First-principles data

At the HSE level, Au substituting for Pt (AuPt) in BaPtN in P4_2/mmc (site fraction 1/8) shows a ΔE_sub of 1.47 eV. At the r²SCAN+D3(BJ) level, a two-dimensional crystal of InGaSSe in P3m1 (N = 4 layers) (remark: doubtful) shows an electron affinity of 4.49 eV. According to PBEsol+DMFT, YNi4Cd in F-43m has a computed band gap of 0.00 eV. At the LDA (VWN) level, HfAgZn in I4mm shows a computed band gap of 0.00 eV. At the HSE12 level, the (010) surface of TlHfS2F in P21/m (3.6 Å film) shows an ionization energy of 6.81 eV. According to BLYP, Co substituting for Ca in scheelite-type CaMoO4 in I41/a (25% Co) has a total spin moment per cell of 3 μ_B and a largest local magnetic moment (spin contribution) of 2.476 μ_B. According to rev-vdW-DF2, Si substituting for Sb (SiSb) in Ba2Mg4Sn3Sb in P-4m2 (site fraction 1/4) (remark: doubtful) has a near-Fermi-level density of states (DOS, window half-width ≈ 0.4 eV) of 0.249 states/eV per atom. At the r²SCAN+SOC level, a neutral Ga-on-Ir antisite (GaIr) in BaCaIrGa in R3m (28-atom host supercell) shows a near-Fermi-level density of states (DOS, window half-width ≈ 0.4 eV) of 0.749 states/eV per atom. At the DFT-LDA level, a (110) slab of MgRhSb in F-43m (t_film = 13.1 Å) shows a computed band gap of 0.00 eV. According to HSE, a sheet of SnB2O3F2 in P31m (2 layers) (remark: doubtful) has an ionization energy of 11.47 eV. According to SG4, Ca3N in P63/mcm has a near-Fermi-level density of states (DOS, window half-width ≈ 0.4 eV) of 0.554 states/eV per atom. At the GGA-PBEsol level, S substituting for P (S_{P}) (next to 3 Ti and 3 V) in TiV3C2P2 in P3m1 (site fraction 1/8) shows a ΔE_sub of -0.45 eV. At the r²SCAN level, As substituting for Se (AsSe) (2-fold site) in Na2ZnGe2Se6 in Fmmm (site fraction 1/24) shows a ΔE_sub of 1.59 eV. According to r²SCAN, Ta2NbSe12I in P-42_1c (remark: doubtful: the cells may differ in a second way, such as a distortion that only some of them made, so their differences needn't come from the stated change) has an enthalpy of mixing ΔH_mix from the P4/mnc end members Nb3Se12I and Ta3Se12I of -5.158 meV per atom. According to HSE, a (100) slab of Mg2CdS2Se in Cmc2_1 (t_film = 12.3 Å) has an electron affinity of 3.25 eV. At the GGA-PBEsol level, a (100) slab of Sc2ZrAl5 in I4/mmm (t_film = 6.1 Å) shows a near-Fermi-level density of states (DOS, window half-width ≈ 0.2 eV) of 0.761 states/eV per atom.